Computed values

DFT (PBE) gives the (001) surface of scheelite-type LuVO4 [I41/a] (8.2 Å film) (remark: doubtful: it includes the strain energy of another functional's geometry) a surface energy of 0.57 J/m². DFT (PBEsol) predicts that the (11-20) surface plane of Zn2SSe [#156] (5.8 Å thick layer) has a surface energy of 0.44 J/m². PET-MAD-S 1.6 (machine-learned potential) predicts that the (100) surface plane of MgInAl2Si2 [#31] (6.0 Å thick layer) has a surface energy of 0.74 J/m². DFT (PBEsol) gives the (010) surface plane of PdAuSn8 [#21] (5.8 Å thick layer) a surface energy of 0.39 J/m². r2SCAN meta-GGA gives the (010) surface plane of GaAl3S6 [#8] (5.4 Å thick layer) (remark: doubtful: it includes the strain energy of another functional's geometry) a surface energy of 0.37 J/m². MACE-MPA-0 (machine-learned potential) gives the (11-20) surface plane of 2H-AlP (5.8 Å thick layer) a surface energy of 0.78 J/m². DFT (PBEsol) predicts that the (110) surface plane of CdSnS2 [#123] (11.1 Å thick layer) has a surface energy of 0.27 J/m². rigid-ion Morse (force field) predicts that the (110) surface of ZnO [F-43m] (4.9 Å film) has a surface energy of 1.29 J/m². DFT (PBE) predicts that the (010) surface of IrNiSi2 [Pmc21] (11.9 Å film) has a surface energy of 2.59 J/m². r2SCAN meta-GGA gives the (11-20) surface plane of LiBaBi [#187] (12.1 Å thick layer) (remark: doubtful: it includes the strain energy of another functional's geometry) a surface energy of 0.67 J/m². WC gives the (001) surface plane of carobbiite (KF) (10.6 Å thick layer) (remark: doubtful: it includes the strain energy of another functional's geometry) a surface energy of 0.17 J/m². MACE-MPA-0 (machine-learned potential) gives the (110) surface of rock-salt LaSb [Fm-3m] (11.4 Å film) a surface energy of 0.92 J/m². DFT (PBE) predicts that the (11-20) surface of In2Ga2AlSb5 [R3m] (9.0 Å film) has a surface energy of 0.37 J/m². PBEsol+D3(BJ) gives the (11-20) surface of rhombohedral Sb [R-3m] (6.6 Å film) (remark: doubtful: it includes the strain energy of another functional's geometry) a surface energy of 0.85 J/m². DFT (PBE) predicts that the (110) surface of L10 FePt [P4/mmm] (11.4 Å film) (remark: doubtful: it includes the strain energy of another functional's geometry) has a surface energy of 2.14 J/m². MEAM (force field) predicts that the (111) surface plane of Cu [#225] (12.6 Å thick layer) has a surface energy of 1.17 J/m². Experiment gives Cu (Fm-3m) a mean surface energy of 1.73 J/m². DFT (PBEsol) gives the (010) surface plane of orthorhombic FeB4 (10.5 Å thick layer) a surface energy of 3.86 J/m². r2SCAN+rVV10 gives the (001) surface plane of NiCu4 [#12] (10.9 Å thick layer) (remark: doubtful: it includes the strain energy of another functional's geometry) a surface energy of 2.07 J/m². DFT-LDA gives the (100) surface plane of TiO2-II [#60] (9.1 Å thick layer) a surface energy of 1.66 J/m². When TiO2 (rutile, P42/mnm) is measured, the mean surface energy is 2.2 J/m² (surface enthalpy). PBE+D2 predicts that the (100) surface plane of CaFeCoP2 [#119] (3.8 Å thick layer) (remark: doubtful: it includes the strain energy of another functional's geometry) has a surface energy of 2.00 J/m². DFT-LDA predicts that the (0001) surface plane of hexagonal Gd2O3 (11.5 Å thick layer) has a surface energy of 1.04 J/m². PET-OMAD-S (machine-learned potential) gives the (110) surface plane of ZrTi2N2O [#107] (6.6 Å thick layer) a surface energy of 1.06 J/m². MACE-MPA-0 (machine-learned potential) predicts that the (100) surface of NaAlSi [P4/nmm] (4.1 Å film) has a surface energy of 0.66 J/m². DFT (PBEsol) predicts that the (11-20) surface of Cd2HgSeTe2 [P3m1] (9.0 Å film) has a surface energy of 0.22 J/m².